DFT results

- C20H14I2N4O2 [P-1]: r2SCAN+rVV10 avg. Bader vol. (C) 11.1 Å³, avg. Bader vol. (H) 6.0 Å³, avg. Bader vol. (O) 18.2 Å³, avg. Bader vol. (N) 14.7 Å³, avg. Bader vol. (I) 40.1 Å³
- LaNiAl₄ [Pmma, #51]: DFT (r2SCAN) avg. Bader vol. (La) 23.4 Å³, avg. Bader vol. (Ni) 28.5 Å³, avg. Bader vol. (Al) 14.5 Å³
- V₅Ge₂Si [I4/mcm, #140]: DFT (r2SCAN) avg. Bader vol. (V) 11.0 Å³, avg. Bader vol. (Ge) 18.2 Å³, avg. Bader vol. (Si) 15.9 Å³
- Fe₄CoB₂P [I4/mcm, #140]: DFT (r2SCAN) avg. Bader vol. (Fe) 9.5 Å³, avg. Bader vol. (Co) 9.0 Å³, avg. Bader vol. (B) 7.7 Å³, avg. Bader vol. (P) 13.4 Å³
- HfZrPt₂Cu₂In₂ [P4̄m2, #115]: DFT (r2SCAN) avg. Bader vol. (Hf) 13.4 Å³, avg. Bader vol. (Zr) 13.6 Å³, avg. Bader vol. (Pt) 23.3 Å³, avg. Bader vol. (Cu) 14.7 Å³, avg. Bader vol. (In) 16.9 Å³
- Hf2IrB2 [P4/mbm]: DFT (r2SCAN) avg. Bader vol. (Hf) 11.7 Å³, avg. Bader vol. (Ir) 19.5 Å³, avg. Bader vol. (B) 10.6 Å³
- Cs₂VF₆ [Immm, #71]: r2SCAN+U avg. Bader vol. (Cs) 35.0 Å³, avg. Bader vol. (V) 6.4 Å³, avg. Bader vol. (F) 16.0 Å³
- Li2EuGeSeS3 [Cm]: DFT (r2SCAN) avg. Bader vol. (Li) 3.8 Å³, avg. Bader vol. (Eu) 21.0 Å³, avg. Bader vol. (Ge) 12.7 Å³, avg. Bader vol. (Se) 35.0 Å³, avg. Bader vol. (S) 31.4 Å³
- C₁₀H₈ClNO [P1̄, #2]: r2SCAN+rVV10 avg. Bader vol. (C) 9.4 Å³, avg. Bader vol. (H) 5.6 Å³, avg. Bader vol. (O) 16.5 Å³, avg. Bader vol. (N) 14.1 Å³, avg. Bader vol. (Cl) 28.8 Å³
- CrI₂Br [C2/m, #12]: r2SCAN+U+rVV10 avg. Bader vol. (Cr) 11.1 Å³, avg. Bader vol. (I) 41.6 Å³, avg. Bader vol. (Br) 34.9 Å³
- LaCo₂Zn [R3m, #160]: DFT (r2SCAN) avg. Bader vol. (La) 24.2 Å³, avg. Bader vol. (Co) 16.9 Å³, avg. Bader vol. (Zn) 17.6 Å³
- EuFe₂Al₈ [Pbam, #55]: DFT (r2SCAN) avg. Bader vol. (Eu) 19.5 Å³, avg. Bader vol. (Fe) 29.8 Å³, avg. Bader vol. (Al) 12.7 Å³
- La₄ZnTe₃ [Cmmm, #65]: r2SCAN+rVV10 avg. Bader vol. (La) 25.4 Å³, avg. Bader vol. (Zn) 36.2 Å³, avg. Bader vol. (Te) 42.2 Å³
- Ca₄Mn₂O₇ [Cmce, #64]: r2SCAN+U avg. Bader vol. (Ca) 11.8 Å³, avg. Bader vol. (Mn) 8.7 Å³, avg. Bader vol. (O) 13.9 Å³
- KLiTiO₃ [Cmcm, #63]: DFT (r2SCAN) avg. Bader vol. (K) 17.5 Å³, avg. Bader vol. (Li) 3.2 Å³, avg. Bader vol. (Ti) 7.5 Å³, avg. Bader vol. (O) 15.6 Å³
- BaAgInBi₂ [I4̄m2, #119]: r2SCAN+rVV10 avg. Bader vol. (Ba) 30.3 Å³, avg. Bader vol. (Ag) 24.1 Å³, avg. Bader vol. (In) 25.3 Å³, avg. Bader vol. (Bi) 38.4 Å³